Simulation summary

CaCdBr4 in C2/m; r2SCAN+rVV10 shifted to the HSE06 gap; threshold energy for direct absorption of 1 per micrometer 4.35 eV; calculated absorption onset energy minus bandgap 0.12 eV; threshold energy for direct absorption of 10 per micrometer 5.11 eV; optical absorption coefficient for vertical transitions at a wavelength of 589 nm 0.00 per μm; limiting efficiency of a 0.5-micrometre-thick solar cell based on the direct absorption spectrum 0.0 %